| Compound | Space group | System | Functional | Remark | Result |
|---|---|---|---|---|---|
| CH₃ adsorbed on the amorphous SiO₂ surface carrying 4.1 OH per square nanometre | - | adsorbed as the whole molecule, 0.69 per square nanometre | HSE06-D3//r2SCAN+rVV10 | the same calculation in r2SCAN+rVV10 missed its lab check; one small patch, and a learned potential made the glass; the surface is metastable, as it has a lower form | E_ads (negative for stable adsorption) -0.16 eV |
| H₂O adsorption on AlN(0001) covered by NH₂ on 0.75 and NH₃ on 0.25 of the top Al atoms | - | adsorbed as the whole molecule, 1.00 per square nanometre | r2SCAN+rVV10 | not checked against measurements; the slab has an unscreened polarization field | E_ads (negative for stable adsorption) -0.36 eV |
| titanium disilicide | Fddd | Heᵢ migration, a < b < c setting, along [010], the slowest diffusion direction | r2SCAN + harmonic transition-state theory | not checked against measurements; most of the impurity would be trapped at vacancies, so a measured diffusivity would be lower | common logarithm of the diffusion constant in m² s⁻¹ at 100 °C -9.9; common logarithm of the diffusion constant in m² s⁻¹ at 400 °C -8.6; common logarithm of the diffusion constant in m² s⁻¹ at 800 °C -8.0; diffusion activation energy Q (from the slope of the Arrhenius plot at 400 °C) 0.21 eV; common logarithm of the diffusion frequency factor D₀ in m²/s at 400 °C -7.0 |
| clean NiAl(110) surface | - | surface Ni atom (bonded to H, 6 Al and 4 Ni; level with the adsorbate-free surface's top heavy atom) beside intact adsorbed SiHMe3, at a coverage of 1.08/nm² | RPBE ΔSCF on r2SCAN+rVV10 geometries | its lab check passed, but had no case like this | nickel 2p3/2 electron binding energy below the Fermi level after calibration against a single experimental peak 852.67 eV; ΔBE(Ni 2p3/2) vs. the substrate peak -0.21 eV |
| the reaction Ir(C2H4)2(acac)(g) + 7 HCOOH(g) → Ir(s) + 16 CO(g) + 29/2 H2(g) | - | acac: acetylacetonate | ωB97M(2) with measured sublimation enthalpies | the same calculation in ωB97M-V missed its lab check | heat of reaction at 298 K (ΔH) 12.49 eV |
| CoCl₂⁻ formation through loss of neutral H₂O in DEA to gaseous CoCl₂(OH₂) | - | - | r2SCAN-D4//ωB97X-D3(BJ) | not checked against measurements | thermochemical threshold at 0 K -1.85 eV |
| P21/c Hf₀.₅Zr₀.₅O₂ with 12.5% of the cations replaced by Y and 12.5% by Nb | - | zero external stress, random alloy modelled by one Hf₁₂Zr₁₂Y₄Nb₄O₆₄ SQS | r2SCAN+rVV10 | - | average Bader charge per Y atom 2.23 e; average Bader charge per Hf atom 2.72 e; average Bader charge per Zr atom 2.68 e; average Bader charge per Nb atom 2.88 e; average Bader charge per O atom -1.33 e |
| C:ZrO₂ in the antipolar Pbca phase, 3.12 cation% C | - | zero external stress, random alloy modelled by one Zr₃₁CO₆₄ SQS | r2SCAN+rVV10 | - | average Bader charge per C atom 2.36 e; average Bader charge per Zr atom 2.69 e; average Bader charge per O atom -1.34 e |
| gas-phase ion-pair formation e⁻ + InMe(OiPr) → InMe⁻ + OiPr⁺ (rearranged) + e⁻ | - | - | PBE0-D3(BJ)//ωB97X-D3(BJ) | not checked against measurements | thermochemical threshold at 0 K 7.30 eV |
| gas-phase dissociative ionization e⁻ + WOCl4(SMe2) → WOCl3(SMe2) + Cl⁺ + 2 e⁻ | - | - | r2SCAN-D4//ωB97X-D3(BJ) | not checked against measurements | thermochemical threshold at 0 K 15.63 eV |
| MoO₂Cl₂ on F-terminated monoclinic HfO₂(1̄11), 18.3 F per nm² | - | adsorbed as the whole molecule, 0.76 per square nanometre | RPA@PBEsol//r2SCAN+rVV10 | not checked against measurements; the surface is metastable, as it has a lower form; a bond of the surface opens | E_ads (negative for stable adsorption) -0.91 eV |
| bixbyite indium(III) oxide | - | vacancy on the In sublattice (V_{In}), net charge -3, on the indium lattice site with 6 In–O bonds of 2.18 Å | r2SCAN | such values missed their lab check | mean initial-state O 1s binding energy shift of 6 atoms at 2.5 Å from the defect centre, relative to the pristine crystal -1.87 eV |
| hydroxylated β-Ga2O3(010), with 5.8 terminal OH and 5.8 bridging OH per nm² | - | reaction O-H* + InMe2(dmp) → O-InMe(dmp)* + CH4 (first ligand exchange; dmp = 3-dimethylaminopropyl), 1.37 nm² cell | rev-vdW-DF2//r2SCAN+rVV10 | not checked against measurements | ΔE_ads before reaction (negative if bound) -0.69 eV; reaction energy at the most stable site found, from separated reactants to separated products -1.60 eV |
| Mo2CoB2 | Immm | (110) top surface, current along [1-11], single crystal with fully diffuse surfaces | r2SCAN + a Boltzmann size-effect model | not checked against measurements; its bulk resistivity comes from a calculation that missed its lab check | resistivity of a 5 nm wide square wire at 295 K 47.8 μΩ cm; resistivity of a 10 nm wide square wire at 295 K 35.1 μΩ cm; resistivity of a 20 nm wide square wire at 295 K 28.9 μΩ cm |
| amorphous TiO₂ film surface with an areal OH density of 4.1/nm² | - | reaction O-H* + MoO2Cl2 → O-MoO2Cl* + HCl at a full inhibitor layer of butanethiol (bound by BuSH + OH* → C4H9S* + H2O; 2.7 per nm²), cell footprint 1.46 nm² | HSE06-D3(BJ)//r2SCAN+rVV10 | not checked against measurements; an unconfirmed saddle; one patch of a glass that a learned potential made | ETS − E(separated reactants) -0.79 eV; barrier height measured from the adsorbed state 0.69 eV; TS energy on the inhibited surface relative to that on the uninhibited surface, each at its best site 0.27 eV |
| diamond-cubic Ge | Fd-3m | vacancy of Ge next to interstitial H, at the measured lattice, charge -3, C3v symmetry | HSE06 | the cell may be too small | H-Ge bond distance at the defect in the 64-site cell with one k-point 1.545 Å |